DFT results

Formula & System & Theory & Remark & Result \\
\hline
H diffusion along the Rh Σ5(001) twist GB (fcc) & - & RPBE & the same calculation in r2SCAN missed its lab check & migration barrier of the interstitial H (along [310]) 0.23 eV; migration barrier of the interstitial H (along [-130]) 0.23 eV \\
H diffusion in bulk hcp Ti & - & r2SCAN meta-GGA & this method missed its lab check & migration barrier of the interstitial H 0.55 eV \\
hydrogen interfacial diffusion at the coincidence-lattice interface of Mo(110) against Ta-terminated WC-type TaN(0001) & 15:14 lattice match, 0.4° rotation, strains of 1.4% and -0.7% in TaN & RPBE & the same calculation in r2SCAN missed its lab check; an idealized interface & migration barrier of the interstitial H (along [-111]) 0.67 eV; migration barrier of the interstitial H (along [1-12]) 0.67 eV \\